Calculated properties

| crystal | system | functional | remark | result |
|---|---|---|---|---|
| amorphous 2:3:1 indium-gallium-zinc oxide | Ga atom (neighbours O at 1.80, 1.89 and 1.92 Å; H at 1.59 and 2.01 Å; nearest metal Ga at 2.91 Å; 1.59 Å from the defect) at an O vacancy holding two H (charge 0; as two H on metals; the missing O was bonded to 2 In and 1 Ga; nearest metals Ga at 1.8 Å, In at 2.1 Å, In at 2.5 Å, Ga at 3.0 Å and Zn at 3.0 Å) | r2SCAN meta-GGA | such values missed their lab check; a learned potential made the glass | C_Q (e²qQ/h) of ⁷¹Ga 16.3 MHz; EFG tensor asymmetry 0.72 |
| MoI4 adsorbed on Si-terminated tetragonal MoSi2(112) precovered with 8.1 Cl per nm² | 1.24 nm² cell | optB88-vdW//rev-vdW-DF2 | the same calculation in rev-vdW-DF2 missed its lab check on clean surfaces; the surface itself rearranges; it may split as it lands; the layer has a lower arrangement that the search missed; may include a further rebuilding of the surface | E_ads (negative if bound) -0.78 eV |